Formula & System & Theory & Remark & Result \\
\hline
elementary step SiF3N(CH3)2* → SiF2N(CH3)2* + F* on the Si-terminated ZrSi2(021) surface, axes c < a < b & - & optB88-vdW//rev-vdW-DF2 & the same calculation in rev-vdW-DF2 missed its lab check & activation barrier from the adsorbed reactant 0.42 eV; energy of the transition state relative to the gas-phase reactant -0.19 eV \\
the reaction SiH4* → SiH3* + H* on Co/Si-terminated CoSi(100) precovered with 0.6 iPr-dad per nm² & 1.56 nm² cell, iPr-dad: 1,4-diisopropyl-1,4-diazabutadiene & r2SCAN+rVV10//rev-vdW-DF2 & the same calculation in rev-vdW-DF2 missed its lab check on clean surfaces' barriers; the energy of spin polarization is rev-vdW-DF2's; an adsorbed state may be short-lived; the saddle has no imaginary mode on a rigid slab; the saddle is mainly another motion than the bond's breaking; the slab's lower magnetic state isn't used & activation barrier from the adsorbed reactant 0.12 eV \\
the reaction Al(N(CH3)2)F* → Al(N(CH3)2)* + F* on Al-terminated Ni2Al3(10-11) & - & optB88-vdW//rev-vdW-DF2 & the same calculation in rev-vdW-DF2 missed its lab check & activation barrier from the adsorbed reactant 0.65 eV \\
reaction Ru(cymene)(chd)* → Ru(cymene)* + chd* on Ru(0001) precovered with 5.0 O per nm² & 1.59 nm² cell, chd: 1,3-cyclohexadiene, cymene: p-cymene & RPBE//rev-vdW-DF2 & the barrier may be too high, as the path starts above the reactants' lowest state; the path may rise further; only an estimate, as no saddle converged; the reactant is unbound in this method, so this means little & activation barrier from the adsorbed reactant 2.24 eV \\